Calculated properties

RPBE//rev-vdW-DF2 run on cyclo[C(CCH3)CHCHCHCH] adsorbed on Co/Si-terminated CoSi2(110) (remark: the same calculation in rev-vdW-DF2 missed its lab check; the surface itself rearranges) finished: formation energy (against CH4(g) and H2(g)) = 8.74 eV
r²SCAN run on amorphous indium gallium zinc oxide (In:Ga:Zn = 3:1:1 in atomic ratio) with interstitial oxygen, site whose q = 0 optimized structure is a peroxide, cation distances 1.99 Å (Zn) and 2.18 Å (In) for one O, 2.15, 2.24 and 2.64 Å (all In) for the other, n-type limit with E_F at the CBM, ½O2 reservoir (remark: a learned potential made the glass; not checked against measurements, and a related check on crystals missed; one site in one model; includes a lasting rearrangement of the glass) finished: formation energy (charge -2) = -0.33 eV
HSE run on near-interfacial H_i defect in an a-Y2O3/a-SiO2 stack, 3.9 Å inside a-SiO2 from interface 1, coordinated by 1 O (q = +1) or 1 Si (q = -1), E_F = E_V of a-Y2O3, H2 molecule reference (remark: one site in one model; its depth differs with its charge; not checked against measurements) finished: formation energy (charge -1) = 4.53 eV
r²SCAN run on interstitial O near the SiO2/Si(001) interface, 2.8 Å into the Si from interface 1, bonded to 2 Si at charge 0, Fermi level at the VBM of Si, against O2 molecules (remark: one site in one model; not checked against measurements) finished: formation energy (charge 0) = -3.13 eV